rMS-RPBEl predicts that Sc4Co3Ga (space group P4/mmm) has a density of states within about 0.4 eV of the Fermi level of 0.432 states/eV per atom, a spin polarisation near the Fermi level of 21.44 % and a largest spin moment on one atom of 0.978 μB. DFT (LDA) predicts that the (10-10) facet of MAX-phase Ti$_2$AlN (slab thickness = 12.8 Å) has a density of states within about 0.2 eV of the Fermi level of 0.720 states/eV per atom. DFT-HSE06 predicts that Ga4Al4NP7 (space group P1) has a calculated widest gap near the Fermi level of 1.005 eV and a calculated gap between filled and empty levels of 1.005 eV. PET-OMAD-S (machine-learned potential) predicts that the La-Cu-Ga compound LaCuGa (space group P-62m) has a lowest optical phonon at the zone centre (negative if imaginary) of 68.24 cm⁻¹. DFT-PBEsol gives the Hf-Rh-Al compound HfRhAl (space group Pnma) a bulk modulus of 161 GPa. TPSS predicts that substitutional Sn on the In site (Sn$_\text{In}$) in Au-In compound Au$_5$In (space group R32) (site fraction 1/4) (remark: doubtful) has a density of states within about 0.4 eV of the Fermi level of 0.335 states/eV per atom. DFT-HSE06 predicts that substitutional Mn on the Fe site (Mn$_\text{Fe}$) in Fe-Pd compound Fe$_2$Pd$_5$ (space group P-1) (site fraction 1/8) (remark: doubtful: the cells may be in different spin or electronic states, so their differences needn't come from the stated change) has a substitution energy of -0.6 eV. DFT-r2SCAN predicts that the tantalum niobium nitride TaNbN$_2$ (space group P3m1) has a density of states within about 0.4 eV of the Fermi level of 0.182 states/eV per atom. DFT-HSE06 predicts that In3GaScAlP6 (space group C2) has a volume of 24 Å³/atom. DFT-r2SCAN gives a neutral Cd vacancy (site 3 of 3) in CsLiCd3O4 (space group Cm) (27-atom cell, from the pure elements) a formation energy of 4.5 eV. DFT-r2SCAN gives Cd substituting for In (site 1 of 3) in In3GaP2Sb2 (space group Pm) (1 in 12) a density of states within about 0.4 eV of the Fermi level of 0.129 states/eV per atom. OFR2 gives the (100) facet of Zr-Ni-Ga compound Zr$_4$NiGa (space group I422) (slab thickness = 13.3 Å) (remark: doubtful: it includes the strain energy of another functional's geometry) a surface energy of 2.0 J/m2. DFT-PBEsol gives the (100) facet of Sb$_2$OS$_2$ (antimony oxysulfide) (space group Cmc2$_1$) (slab thickness = 7.7 Å) (remark: doubtful: the cells may differ in a second way, such as a distortion that only some of them made, so their differences needn't come from the stated change) an electron affinity of 3.9 eV. PBEsol+D3(BJ) predicts that the (010) surface of PbBrI (space group Pnma) (11.2 Å film) has an electron affinity of 3.7 eV. r2SCAN+rVV10 predicts that a neutral missing N atom (V$_\text{N}$) in magnesium rhodium nickel nitride MgRh$_2$NiN (space group P4/mmm) (relative to the pure elements, supercell of 30 atoms) has a formation energy of 0.0 eV. MACE-MPA-0 (machine-learned potential) predicts that Ba$_3$GeO (space group Pm-3m) has a bulk modulus of 41 GPa. vdW-DF3-opt2 gives the Ta-Nb-Ru compound TaNb$_3$Ru$_2$ (space group Amm2) a volume of 16 Å³/atom. DFT-r2SCAN predicts that the Ta-Co compound TaCo$_7$ (space group Fm-3m) has a lattice constant a of 7.168 Å. r2SCAN+rVV10 predicts that a neutral Sc-on-Pd antisite (Sc$_\text{Pd}$) in Sc-Pd-Ni-Ga compound ScPdNiGa (space group F-43m) (relative to the pure elements, supercell of 32 atoms) has a formation energy of 1.7 eV. MACE-MPA-0+D3(BJ) (machine-learned potential) predicts that a sheet of MgPt3O8 (space group R-3m) (2 layers) has a cleavage energy of 0.4 J/m2. DFT-r2SCAN predicts that the (110) facet of Ti-Ru-Ga compound Ti$_5$Ru$_4$Ga (space group P4/mmm) (slab thickness = 8.7 Å) has a density of states within about 0.2 eV of the Fermi level of 0.690 states/eV per atom. HISS gives the (110) facet of Zr-Fe-Ga compound Zr$_4$FeGa (space group P4/mcc) (slab thickness = 4.6 Å) a calculated band gap of 0.0 eV. DFT-HSE06 gives the (001) surface of CoPt2 (space group I41/amd) (11.4 Å film) a density of states within about 0.2 eV of the Fermi level of 0.427 states/eV per atom, a spin polarisation near the Fermi level of -1.59 % and a largest spin moment on one atom of 2.678 μB. DFT (LDA) predicts that a (10-10)-oriented film of magnesium lanthanum palladium germanide MgLaPd$_2$Ge$_2$ (thickness ≈ 8 Å, indices referred to the ordered cell, Pt substituted for the outermost Pd) (remark: doubtful) has a work function of 3.9 eV.